DFT results

r²SCAN+rVV10 predicts that CsTlSn₂S₃(100) surface [C2, no. 5] has a surface energy of 0.3 J/m2.

r2SCAN predicts that the (101) surface of In2GeS [I-42d] has a surface energy of 0.6 J/m2.

PBEsol predicts that the (01-15) surface of V3C2H [R-3m] (another cut) has a surface energy of 1.6 J/m2.

r2SCAN gives the (101) surface of Ca2Sc4SiSe5 [P2/m] a surface energy of 0.6 J/m2.